Calculated properties

amorphous In-Ga-Zn oxide (In:Ga:Zn = 3:1:2), O atom (of a hydroxyl; neighbours In at 2.08 Å (which has 6 O), In at 2.13 Å (6 O), Zn at 2.15 Å (5 O); H at 1.005 Å; 1.01 Å from the defect) at interstitial H (charge +1; as a hydroxyl; nearest metals In at 2.5 Å, Ga at 2.5 Å, In at 2.6 Å, In at 2.7 Å and Zn at 2.8 Å); LAK with a full core hole on r²SCAN geometries (remark: such values missed their lab check; a learned potential made the glass); shift of the onset of the O K-edge absorption (relative to the same atom without the defect) 2.21 eV; shift of the centroid of the O K-edge absorption (relative to the same atom without the defect) 1.20 eV